Simulation summary

Calculations on rhombohedral HgWF6 (space group R-3) with DFT-PBEsol yield a heat of formation of -2.29 eV per atom.

With DFT-PBEsol, we obtain for orthorhombic SnBi2Se2Te2 (space group Imm2) an atomic volume of 31.3 A^3/atom.

Calculations on Nb3In (space group Pm-3n) with DFT-HSE06 yield an average DOS within approximately ±0.2 eV of the Fermi level of 1.036 states/eV per atom.

With DFT-PBEsol, we obtain for orthorhombic CaAu4P2 (space group Cmmm) a R(589 nm) of 53.88 %, a refractive index n (λ = 589 nm) of 3.043, an extinction coefficient κ (λ = 589 nm) of 3.170, a refractive index n (λ = 193 nm) of 1.655 and an extinction coefficient κ (λ = 193 nm) of 1.574.

With DFT-PBEsol, we obtain for tetragonal Y4FeZn3 (space group P4/mmm) an elastic stiffness constant C13 of 52.25 GPa, an elastic stiffness constant C33 of 93.08 GPa, an elastic stiffness constant C44 of 36.31 GPa, a highest spin magnetic moment among all atomic sites of 1.598 Bohr magnetons, a Poisson's ratio (Hill) of 0.301 and a longitudinal wave speed cL in a polycrystal of 4.193 km/s.

With DFT-HSE06, we obtain for cubic RhMgIn3 (space group Pm-3m) an average DOS within approximately ±0.2 eV of the Fermi level of 0.381 states/eV per atom.

With SCAN+rVV10, we obtain for SrCaSSe (space group R3m) an atomic volume of 26.6 A^3/atom.

With rVV10, we obtain for rhombohedral C6H18Cr2N12 (space group R-3) (+1.6% [1-100] uniaxial strain) a computed band-gap energy of 1.93 eV.

With DFT-r2SCAN, we obtain for rhombohedral CdFeC2O6 (space group R-3) (AFM, alternating (10-10) planes) a highest spin magnetic moment among all atomic sites of 3.551 Bohr magnetons.

With DFT-HSE06, we obtain for L10 VPt an average DOS within approximately ±0.2 eV of the Fermi level of 0.424 states/eV per atom, a mean carrier speed at the Fermi energy of 6.930 10⁵ m/s, a Voigt–Reuss–Hill shear modulus of 159.9 GPa, a Hill Young's modulus EH of 402.1 GPa, an elastic stiffness constant C11 of 632.6 GPa and an elastic stiffness constant C12 of 71.91 GPa.

With DD-r2SCANH, we obtain for rhombohedral BaCaBiBr (space group R-3m) a computed band-gap energy of 2.97 eV.

With MACE-MPA-0 (machine-learned potential), we obtain for monoclinic KHgS (space group C2/m) a heat of formation of -0.63 eV per atom.

With PET-OMat-S (machine-learned potential), we obtain for orthorhombic FeCo3Ag (space group Cmcm) a heat of formation of 0.24 eV per atom.

With r2SCAN+rVV10, we obtain for monoclinic Bi2Ga2Te3S3 (space group Pm) (remark: doubtful: the gap is so narrow that the bands may be inverted) a mh* (harmonic average over directions) of 0.425 m₀.

With DFT-PBEsol, we obtain for monoclinic In6CN2 (space group C2/m) (lattice fixed to that of Sc6CN2) an average DOS within approximately ±0.2 eV of the Fermi level of 0.271 states/eV per atom.

With MACE-MPA-0 (machine-learned potential), we obtain for Mn4PdNi (space group Amm2) an atomic volume of 12.2 A^3/atom.

Calculations on tetragonal AgScF4 (space group P4/mmm) with DFT-HSE06 yield a heat of formation of -3.08 eV per atom.

Calculations on tetragonal BaCaMnO4 (space group I4mm) (+1.5% strain along [001], no Poisson relaxation) with MACE-MPA-0 (machine-learned potential) yield an elastic strain energy of 0.884 meV per atom and a uniaxial tensile stress (negative in compression) of 1.257 GPa.

With LAK, we obtain for tetragonal Ni2SSe (space group P-4m2) (lattice fixed to that of Pt2SSe) (remark: doubtful) a highest spin magnetic moment among all atomic sites of 0.808 Bohr magnetons.

Calculations on tetragonal Ta8Co2AlGa (space group P422) (-3% isotropic strain within the (001) plane) with DFT-HSE06 yield an average DOS within approximately ±0.4 eV of the Fermi level of 0.554 states/eV per atom, an elastic strain energy of 43.55 meV per atom and an average of the two in-plane principal stresses (tension taken as positive) of -14.63 GPa.

With DFT-HSE06, we obtain for orthorhombic TiTaIrNi5 (space group Pmm2) (-0.5% isotropic strain within the (010) plane) an elastic strain energy of 0.720 meV per atom and an average of the two in-plane principal stresses (tension taken as positive) of -2.002 GPa.

With DFT-PBEsol, we obtain for Sn3O (space group P4/mmm) a R(589 nm) of 66.23 %, a refractive index n (λ = 589 nm) of 2.776, an extinction coefficient κ (λ = 589 nm) of 4.315, a refractive index n (λ = 193 nm) of 0.849 and an extinction coefficient κ (λ = 193 nm) of 1.731.

Calculations on Sc2CuAgO4 (space group P-6m2) with GW (G0W0@PBE) yield a computed band-gap energy of 2.93 eV.

With DFT-PBEsol, we obtain for orthorhombic Mn3Co4Al (space group Cmcm) a total magnetic moment per atom of 1.50 μB per atom.